With r2SCAN, we obtain for SrYPd2 in No. 123 (remark: metallic, and in good metals electrons carry most of the heat) a bulk over shear modulus of 2.37, a longitudinal sound speed of 3.73 km/s, a transverse sound speed of 1.94 km/s, a mean sound speed of 2.17 km/s, a Debye temperature of 225 K and a minimum lattice thermal conductivity of 0.52 W/(m K). Calculations on C10H9NO6Zn in P-1 with r2SCAN+rVV10 yield a bulk over shear modulus of 2.45, a longitudinal sound speed of 4.35 km/s, a transverse sound speed of 2.24 km/s, a mean sound speed of 2.50 km/s, a Debye temperature of 353 K and a minimum lattice thermal conductivity of 1.1 W/(m K). Calculations on Y3Ge5 in No. 190 with r2SCAN (remark: metallic, and in good metals electrons carry most of the heat) yield a bulk over shear modulus of 1.44, a longitudinal sound speed of 5.09 km/s, a transverse sound speed of 3.06 km/s, a mean sound speed of 3.38 km/s, a Debye temperature of 362 K and a minimum lattice thermal conductivity of 0.81 W/(m K). Calculations on ordered PdGa0.5Al0.5 in No. 4 with r2SCAN (remark: metallic, and in good metals electrons carry most of the heat) yield a bulk over shear modulus of 2.48, a longitudinal sound speed of 5.27 km/s, a transverse sound speed of 2.70 km/s, a mean sound speed of 3.02 km/s, a Debye temperature of 368 K and a minimum lattice thermal conductivity of 1.0 W/(m K). With r2SCAN, we obtain for Nb4GeB2P in No. 187 (remark: metallic, and in good metals electrons carry most of the heat) a bulk over shear modulus of 1.72, a longitudinal sound speed of 7.03 km/s, a transverse sound speed of 4.02 km/s, a mean sound speed of 4.47 km/s, a Debye temperature of 545 K and a minimum lattice thermal conductivity of 1.4 W/(m K). With r2SCAN, we obtain for Co2Ni2Rh in C2/m (remark: metallic, and in good metals electrons carry most of the heat) a bulk over shear modulus of 2.36, a longitudinal sound speed of 5.99 km/s, a transverse sound speed of 3.12 km/s, a mean sound speed of 3.49 km/s, a Debye temperature of 461 K and a minimum lattice thermal conductivity of 1.3 W/(m K). With r2SCAN+rVV10, we obtain for C2H12FeN10O6 in No. 2 (remark: metallic, and in good metals electrons carry most of the heat) a bulk over shear modulus of 2.30, a longitudinal sound speed of 4.76 km/s, a transverse sound speed of 2.50 km/s, a mean sound speed of 2.80 km/s, a Debye temperature of 401 K and a minimum lattice thermal conductivity of 1.3 W/(m K). With r2SCAN, we obtain for Zr32C31 in Pm-3m (remark: metallic, and in good metals electrons carry most of the heat) a bulk over shear modulus of 1.33, a longitudinal sound speed of 8.29 km/s, a transverse sound speed of 5.08 km/s, a mean sound speed of 5.61 km/s, a Debye temperature of 705 K and a minimum lattice thermal conductivity of 1.8 W/(m K). With r2SCAN, we obtain for LaAgC in No. 12 (remark: metallic, and in good metals electrons carry most of the heat) a bulk over shear modulus of 3.18, a longitudinal sound speed of 3.70 km/s, a transverse sound speed of 1.74 km/s, a mean sound speed of 1.96 km/s, a Debye temperature of 212 K and a minimum lattice thermal conductivity of 0.53 W/(m K). Calculations on Mg(VO)2(PO4)2 in No. 12 with r2SCAN+U yield a bulk over shear modulus of 1.77, a longitudinal sound speed of 6.38 km/s, a transverse sound speed of 3.62 km/s, a mean sound speed of 4.03 km/s, a Debye temperature of 521 K and a minimum lattice thermal conductivity of 1.4 W/(m K). Calculations on Zn2SnSb2 in I4cm with r2SCAN+rVV10 (remark: metallic, and in good metals electrons carry most of the heat) yield a bulk over shear modulus of 2.16, a longitudinal sound speed of 3.63 km/s, a transverse sound speed of 1.94 km/s, a mean sound speed of 2.17 km/s, a Debye temperature of 221 K and a minimum lattice thermal conductivity of 0.49 W/(m K). Calculations on VCrAlC in No. 187 with r2SCAN (remark: metallic, and in good metals electrons carry most of the heat) yield a bulk over shear modulus of 1.23, a longitudinal sound speed of 8.33 km/s, a transverse sound speed of 5.20 km/s, a mean sound speed of 5.73 km/s, a Debye temperature of 754 K and a minimum lattice thermal conductivity of 2.0 W/(m K).